Relaxed structures from a DFT study of the etch step *Hf + *NH2 + HCl(g) → *Hf-Cl + NH3(g) (HCl turning NH2 into NH3) on aminated monoclinic HfO2(001), with 3.8 bridging NH2 and 3.8 bridging OH per nm²

They can include metastable forms and reference structures, such as a clean host or a free molecule. Learned potentials proposed many of the starting structures, and made any amorphous part.

A slab (ClH22Hf32N7O64), relaxed in r2SCAN+rVV10 with the first 40 atoms held:
126
Lattice="10.179 0 0 0 10.3684 0 0 0 27.5" pbc="T T F"
H 9.373 1.047 6
H 4.284 1.05 6.001
H 4.287 6.232 6
H 9.374 6.232 6.001
H 3.098 2.048 6.49
H 8.188 2.046 6.488
H 3.101 7.231 6.486
H 8.187 7.23 6.488
N 3.767 1.36 6.815
N 8.857 1.359 6.814
N 3.769 6.543 6.813
N 8.856 6.543 6.815
O 4.429 3.962 7.258
O 9.518 3.962 7.258
O 4.428 9.146 7.258
O 9.518 9.146 7.258
H 0.518 0.019 7.366
H 5.608 0.019 7.365
H 0.519 5.203 7.365
H 5.607 5.203 7.37
O 1.145 0.739 7.639
O 6.234 0.739 7.64
O 1.146 5.925 7.638
O 6.234 5.923 7.642
Hf 2.993 4.974 8.156
Hf 8.082 4.974 8.157
Hf 2.992 10.159 8.157
Hf 8.082 10.158 8.157
Hf 5.071 2.413 8.383
Hf 10.161 2.412 8.382
Hf 5.071 7.597 8.383
Hf 10.16 7.596 8.383
O 1.775 3.385 8.637
O 6.864 3.384 8.637
O 1.775 8.568 8.637
O 6.864 8.569 8.637
O 3.574 1.24 9.471
O 8.664 1.239 9.47
O 3.574 6.424 9.47
O 8.663 6.423 9.471
O 4.04 3.898 9.774
O 9.126 3.897 9.782
O 4.038 9.08 9.774
O 9.128 9.081 9.773
O 0.784 1.691 10.324
O 5.872 1.691 10.327
O 0.782 6.873 10.328
O 5.872 6.874 10.328
Hf 2.462 2.78 10.654
Hf 7.551 2.777 10.662
Hf 2.464 7.959 10.657
Hf 7.554 7.96 10.656
Hf 4.699 0.221 11.107
Hf 9.787 0.226 11.106
Hf 4.702 5.406 11.111
Hf 9.786 5.409 11.115
O 1.319 4.302 11.369
O 6.414 4.301 11.376
O 1.32 9.484 11.366
O 6.412 9.485 11.366
O 3.128 1.336 12.043
O 8.219 1.337 12.045
O 3.135 6.519 12.046
O 8.217 6.521 12.048
O 3.624 3.842 12.327
O 3.626 9.024 12.332
O 8.715 9.029 12.329
O 8.714 3.849 12.36
O 0.341 0.873 13.006
O 5.428 0.865 13.009
O 5.433 6.047 13.02
O 0.345 6.06 13.015
Hf 7.147 4.946 13.288
Hf 2.058 4.951 13.271
Hf 2.055 10.132 13.266
Hf 7.147 10.136 13.267
Hf 4.275 2.396 13.705
Hf 9.385 2.398 13.732
Hf 4.293 7.584 13.722
Hf 9.379 7.595 13.713
O 5.987 3.447 14.026
O 0.9 3.464 14.025
O 5.991 8.647 14.03
O 0.896 8.653 14.034
O 2.707 1.272 14.605
O 7.796 1.282 14.605
O 2.718 6.458 14.612
O 7.823 6.46 14.611
O 3.2 3.934 14.899
O 3.19 9.117 14.903
O 8.283 9.133 14.906
O 8.258 3.941 14.972
O 4.958 1.805 15.723
O 10.064 1.803 15.732
O 4.976 6.992 15.749
O 10.054 7.013 15.748
Hf 6.733 2.723 15.971
Hf 1.681 2.763 15.988
Hf 1.69 7.948 15.989
Hf 6.772 7.951 15.993
Hf 3.744 0.206 16.228
Hf 8.839 0.221 16.236
Hf 3.767 5.392 16.228
Hf 8.873 5.435 16.236
O 0.575 4.497 16.615
O 5.64 4.428 16.69
O 0.525 9.633 16.69
O 5.599 9.625 16.689
H 1.191 5.203 16.949
H 6.225 10.35 16.974
H 1.14 10.351 16.993
O 2.323 1.23 17.135
O 7.34 1.191 17.102
H 6.253 5.103 17.076
O 2.338 6.418 17.134
O 7.436 6.432 17.132
N 2.987 3.828 17.562
N 2.975 9.01 17.563
N 8.068 9.025 17.57
H 3.643 3.136 17.904
H 3.639 8.32 17.894
H 8.719 8.329 17.911
Cl 8.234 3.736 18.018
H 2.456 4.141 18.367
H 2.451 9.321 18.373
H 7.54 9.344 18.375
